HSE06 predicts that N on O's site in amorphous InGaZnO4 of low density (4.75 g/cm³) (at an O site originally bonded to Zn at 1.95 Å, Zn at 2.00 Å, Zn at 2.05 Å, In at 2.06 Å, Fermi level at the conduction band minimum, against ½N2 and ½O2) (remark: a learned potential made the glass; not checked against measurements, and a related check on crystals missed; a single hole may be bound too weakly; one site in one model) has a formation energy (charge 0) of 4.89 eV.

r2SCAN predicts that P42/nmc-phase Hf0.5Zr0.5O2 whose cation sites are 12.5% Gd and whose O sites are 3.12% vacant, the vacancies compensating the dopant (film constrained in plane to the (001) net of the polar phase, biaxially strained by 0%, own lowest-energy orientation, alloy modeled by one Hf14Zr14Gd4O62 SQS) (remark: the same calculation in r2SCAN+rVV10 missed its lab check; the tetragonal cell is distorted, and is tetragonal only on average) has a mean static permittivity (at fixed strain) of 31.1, a static permittivity normal to the film (at fixed strain, with its fourfold axis in the film's plane) of 32.2, a lowest principal static permittivity (at fixed strain) of 27.6, a middle principal static permittivity (at fixed strain) of 30.2 and a highest principal static permittivity (at fixed strain) of 35.4.

r²SCAN+rVV10 gives the reaction Ti(NMe2)4 → Ti(NMe2)3* + NMe2* (Ti(NMe2)4 = tetrakis(dimethylamido)titanium) on clean (110) facet of Mo (surface cell area 1.12 nm²) a Bader charge of the reacting Mo atom at the transition state of 0.02 e, a Bader charge of the reacting Ti atom at the transition state of 1.73 e and a Bader charge of the reacting N atom at the transition state of -1.20 e.

r²SCAN+rVV10 gives the reaction H(g) + H* → H2(g) (abstraction by a radical) at a surface Ge atom next to Si on hydrogen-covered silicon (001) 2×1 surface (2.36 nm² supercell) a zero-point correction to the reaction energy (from the separated reactants to the separated products) of 0.07 eV.